First-principles data

We ran r²SCAN+D3(BJ) on ordered Zn₀.₇₅Cd₀.₂₅At₂ (space group P3̄m1) and found that its atomic volume is 36 A^3/atom. We ran r²SCAN+rVV10 on AlOCl (space group Pmmn) and found that its calculated band-gap energy is 6.7 eV. We ran DFT-PBEsol on VSnAsO₆ (space group P312) (remark: not the ground state) and found that its magnetic moment is 0.2 μB/atom. We ran DFT-PBEsol on GaB₂Sb₃ (space group P3m1) (remark: without LO-TO splitting) and found that its highest-frequency Γ mode without LO–TO splitting is 571 1/cm. When FeNbAs (space group F4̄3m) is calculated with DFT-PBEsol, the K0 is 209 GPa. When TiBaAs₂O₈ (space group P3̄m1) is calculated with DFT-PBEsol, the εs is 28. We ran PET-OMat-S (machine-learned potential) on Sc2TiRh3 (space group P4/mmm) (remark: without LO-TO splitting) and found that its highest-frequency Γ mode without LO–TO splitting is 287 1/cm. We ran PET-OMat-S (machine-learned potential) on BiCuMgK₃O₆ (space group C2) and found that its lowest ω_opt(Γ) (< 0 if imaginary) is -91.03 1/cm.